DFT results

formula, case, method, remark, result
gas-phase reaction ZnMe2(PH3) → ZnMe2 + PH3, -, ωB97M-V//PBE0-D3(BJ) in PySCF, not checked against measurements; a ligand is only loosely held, BDE at 298 K 7.7 kJ mol⁻¹
gas-phase reaction SiH2(thf) → SiH2 + THF, thf: tetrahydrofuran, r2SCAN-D4//PBE0-D3(BJ), not checked against measurements, BDE at 298 K 102.3 kJ mol⁻¹
gas-phase reaction SnH3Me → SnH2Me + H, -, ωB97M(2)//PBE0-D3(BJ), -, BDE at 298 K 320.8 kJ mol⁻¹
gas-phase reaction PCl2 → PCl + Cl, -, ωB97M-V//PBE0-D3(BJ), -, "BDE at 298 K 331.9 kJ mol⁻¹; ΔrG (298 K, 1 bar) 298 kJ mol⁻¹; ΔrG (500 K, 1 bar) 274 kJ mol⁻¹; ΔrG (700 K, 1 bar) 251 kJ mol⁻¹"
the gas-phase reaction GeMe3Et → GeMe3 + Et, -, CCSD(T)//PBE0-D3(BJ), -, BDE at 298 K 326.3 kJ mol⁻¹
gas-phase reaction Cr(OAc)3 → Cr(OAc)2 + OAc, -, ωB97M-V//PBE0-D3(BJ), not checked against measurements, "BDE at 298 K 351.4 kJ mol⁻¹; ΔrG (298 K, 1 bar) 293 kJ mol⁻¹; ΔrG (500 K, 1 bar) 253 kJ mol⁻¹; ΔrG (700 K, 1 bar) 213 kJ mol⁻¹"
gas-phase reaction Ir(C5Me5)(CO)2 → Ir(CO)2 + C5Me5, -, CCSD(T)//PBE0-D3(BJ), not checked against measurements; spin-orbit coupling is treated only roughly, BDE at 298 K 403.3 kJ mol⁻¹
gas-phase reaction MoCl4(NCMe)2 → MoCl4(NCMe) + MeCN, NCMe: acetonitrile, CCSD(T)//PBE0-D3(BJ), -, BDE at 298 K 48.9 kJ mol⁻¹
the gas-phase reaction AlMe2(GeH3) → AlMe2 + GeH3, -, CCSD(T)//PBE0-D3(BJ), not checked against measurements, BDE at 298 K 294.3 kJ mol⁻¹
the gas-phase reaction W(OH)6 → W(OH)5 + OH, -, r2SCAN-D4//PBE0-D3(BJ), not checked against measurements, BDE at 298 K 342.6 kJ mol⁻¹
gas-phase reaction SnH2F2 → SnHF2 + H, -, CCSD(T)//PBE0-D3(BJ), -, BDE at 298 K 311.4 kJ mol⁻¹
gas-phase reaction SiCl2(NH2)2 → SiCl2(NH2) + NH2, -, ωB97M-V//PBE0-D3(BJ), not checked against measurements, "BDE at 298 K 473.1 kJ mol⁻¹; ΔrG (298 K, 1 bar) 421 kJ mol⁻¹; ΔrG (500 K, 1 bar) 386 kJ mol⁻¹; ΔrG (700 K, 1 bar) 352 kJ mol⁻¹"
gas-phase reaction InEt2(hmds) → InEt(hmds) + Et, hmds: bis(trimethylsilyl)amido, r2SCAN-D4//PBE0-D3(BJ), not checked against measurements, BDE at 298 K 208.4 kJ mol⁻¹
gas-phase reaction GeCl3(SMe) → GeCl3 + SMe, -, ωB97M(2)//PBE0-D3(BJ), not checked against measurements, BDE at 298 K 304.2 kJ mol⁻¹
gas-phase reaction WO2Br2 → WO2Br + Br, -, ωB97M(2)//PBE0-D3(BJ), -, BDE at 298 K 387.6 kJ mol⁻¹
gas-phase reaction Ga(tfac)3 → Ga(tfac)2 + tfac, tfac: trifluoroacetylacetonato, PBE0-D3(BJ), not checked against measurements, "BDE at 298 K 374.2 kJ mol⁻¹; ΔrS(298 K, 1 bar) 216 J/(mol K)"
the gas-phase reaction W(PF3)4 → W(PF3)3 + PF3, -, r2SCAN-D4//PBE0-D3(BJ), this method missed its lab check, BDE at 298 K 182.2 kJ mol⁻¹
the gas-phase reaction ZrCpBr3 → ZrCpBr2 + Br, -, CCSD(T)//PBE0-D3(BJ), not checked against measurements, BDE at 298 K 391.8 kJ mol⁻¹
gas-phase reaction PbBr3 → PbBr2 + Br, -, r2SCAN-D4//PBE0-D3(BJ), -, BDE at 298 K 102.1 kJ mol⁻¹
gas-phase reaction Zr(NH2)(OMe)3 → Zr(OMe)3 + NH2, -, PBE0-D3(BJ), not checked against measurements, "BDE at 298 K 393.6 kJ mol⁻¹; ΔrS(298 K, 1 bar) 159 J/(mol K)"
gas-phase reaction ZrF4(SMe2) → ZrF4 + Me2S, -, PBE0-D3(BJ), not checked against measurements, "BDE at 298 K 67.9 kJ mol⁻¹; ΔrS(298 K, 1 bar) 141 J/(mol K)"
gas-phase reaction SbHMe2 → SbMe2 + H, -, ωB97M(2)//PBE0-D3(BJ), -, BDE at 298 K 279.9 kJ mol⁻¹
gas-phase reaction Ca(mmp)2 → Ca(mmp) + mmp, mmp: 1-methoxy-2-methyl-2-propoxo, CCSD(T)//PBE0-D3(BJ), not checked against measurements, BDE at 298 K 476.2 kJ mol⁻¹
gas-phase reaction NbF4(NCO) → NbF4 + NCO, -, ωB97M-V//PBE0-D3(BJ), not checked against measurements, "BDE at 298 K 362.7 kJ mol⁻¹; ΔrG (298 K, 1 bar) 313 kJ mol⁻¹; ΔrG (500 K, 1 bar) 277 kJ mol⁻¹; ΔrG (700 K, 1 bar) 241 kJ mol⁻¹"
gas-phase reaction SiHCl3 → SiCl3 + H, -, CCSD(T)//PBE0-D3(BJ), -, BDE at 298 K 388.1 kJ mol⁻¹
the gas-phase reaction AlH2(NiPr2) → AlH2 + NiPr2, -, CCSD(T)//PBE0-D3(BJ), not checked against measurements, BDE at 298 K 393.0 kJ mol⁻¹
gas-phase reaction Ni(dmae)2 → Ni(dmae) + dmae, dmae: 2-dimethylaminoethoxo, PBE0-D3(BJ), not checked against measurements; a ground state's spin is unsure, "BDE at 298 K 408.2 kJ mol⁻¹; ΔrS(298 K, 1 bar) 244 J/(mol K)"
the gas-phase reaction W(CO)5(CNMe) → W(CO)4(CNMe) + CO, CNMe: methyl isocyanide, r2SCAN-D4//PBE0-D3(BJ), this method missed its lab check, BDE at 298 K 198.6 kJ mol⁻¹
gas-phase reaction BiH2(NEt2) → BiH2 + NEt2, -, CCSD(T)//PBE0-D3(BJ), not checked against measurements, BDE at 298 K 165.1 kJ mol⁻¹
gas-phase reaction SiH3(NC4H8) → SiH3 + NC4H8, NC4H8: pyrrolidino, ωB97M(2)//PBE0-D3(BJ), not checked against measurements, BDE at 298 K 375.2 kJ mol⁻¹
the gas-phase reaction GeCl3 → GeCl2 + Cl, -, ωB97M(2)//PBE0-D3(BJ), -, BDE at 298 K 184.7 kJ mol⁻¹
gas-phase reaction Sn(tBu)Cl3 → SnCl3 + tBu, -, PBE0-D3(BJ), -, "BDE at 298 K 240.8 kJ mol⁻¹; ΔrS(298 K, 1 bar) 204 J/(mol K)"